Computed values

At the MACE-MPA-0 (machine-learned potential) level, an ultrathin sheet of PbZn2GeO4 (remark: doubtful: the cell and its end members may not have kept one structure) shows a mixing enthalpy ΔH_mix with respect to ZnPbO2 and ZnGeO2 in the same 2D structure of -39.38 meV atom⁻¹.